Calculated properties

SevenNet-l3i5 (machine-learned potential) run on magnesium telluromolybdate [No. 149], lattice fixed to that of MgMnTeO6 finished: lowest optical phonon at the zone centre (negative if imaginary) = 95.30 cm⁻¹
PBEsol+D4 run on rock-salt ZnO [Fm-3m], -1.5% uniaxial strain along [111] finished: lowest optical phonon at the zone centre (negative if imaginary) = 243.7 cm⁻¹, mean electronic relative permittivity = 5.377, long-wavelength refractive index (mean over directions) = 2.319, birefringence (extraordinary less ordinary index) = -0.014; vs measured: unstrained ZnO (hexagonal, P63mc): size of the birefringence 0.016 (at 589 nm); unstrained ZnO (wurtzite, P63mc): electronic permittivity 3.7 (298 K), refractive index 2 (300 K)
DFT-r2SCAN run on VSe [P63/mmc] (remark: not the ground state) finished: lowest optical phonon at the zone centre (negative if imaginary) = 149.3 cm⁻¹
DFT-r2SCAN run on NaAgLiSb [No. 186] finished: lowest optical phonon at the zone centre (negative if imaginary) = 34.92 cm⁻¹
DFT-PBEsol run on TiIr2In [No. 123] finished: lowest optical phonon at the zone centre (negative if imaginary) = 66.70 cm⁻¹
DFT-r2SCAN run on In4P3Sb [P3m1] finished: lowest optical phonon at the zone centre (negative if imaginary) = 32.68 cm⁻¹
PET-MAD-S 1.6 (machine-learned potential) run on Au3Cu5 [Cmmm], at 12 GPa finished: lowest optical phonon at the zone centre (negative if imaginary) = 68.68 cm⁻¹
MACE-MPA-0+D3(BJ) (machine-learned potential) run on Ga6Se5S [No. 156] finished: lowest optical phonon at the zone centre (negative if imaginary) = 18.65 cm⁻¹
MACE-MPA-0 (machine-learned potential) run on BaAs2P [No. 12] finished: lowest optical phonon at the zone centre (negative if imaginary) = 52.07 cm⁻¹
DFT-PBEsol run on KBiTe2 [R3m], at 3 GPa finished: lowest optical phonon at the zone centre (negative if imaginary) = 78.89 cm⁻¹, mean electronic relative permittivity = 11.95, long-wavelength refractive index (mean over directions) = 3.457
DFT-HSE06 run on silver iron sulfide [No. 82] finished: lowest optical phonon at the zone centre (negative if imaginary) = 42.26 cm⁻¹
DFT-PBEsol run on SrB2HfO6 [No. 167], lattice fixed to that of BaB2HfO6 finished: lowest optical phonon at the zone centre (negative if imaginary) = 36.22 cm⁻¹, mean electronic relative permittivity = 3.318, long-wavelength refractive index (mean over directions) = 1.822, birefringence (extraordinary less ordinary index) = -0.165
DFT-r2SCAN run on Ga4SnSb2Te [I-42m] finished: lowest optical phonon at the zone centre (negative if imaginary) = 54.91 cm⁻¹, mean lattice thermal conductivity at 300 K = 13.55 W/(m K), lattice thermal conductivity across the c axis at 300 K = 13.93 W/(m K), mean lattice thermal conductivity at 300 K with a single isotope of each element = 13.84 W/(m K)
SevenNet-0 (machine-learned potential) run on PtCu3 [No. 221] finished: lowest optical phonon at the zone centre (negative if imaginary) = 113.1 cm⁻¹
DFT-r2SCAN run on RhIn2 [No. 36], uniaxial [001] strain of +3%, laterally clamped finished: lowest optical phonon at the zone centre (negative if imaginary) = 37.19 cm⁻¹
DFT-PBEsol run on Ag2Zn [No. 139], -1.2% (100) biaxial strain finished: lowest optical phonon at the zone centre (negative if imaginary) = 94.80 cm⁻¹